Calculated properties

a free-standing (112) film of 8 cation layers cut from tetragonal (P42/nmc) ZrO2, indexed on a 3.6 × 3.6 × 5.2 Å cell, with 4 H2O taken up on each face per 37 Å² cell | r²SCAN+rVV10 (remark: the same calculation in HSE06 missed its lab check; it may have no barrier to the lower form; sensitive to the arrangement of H; only metastable; the k-mesh can miss a band edge) | ionization energy (IE) from the bulk VBM to the mean vacuum level of the two faces 6.37 eV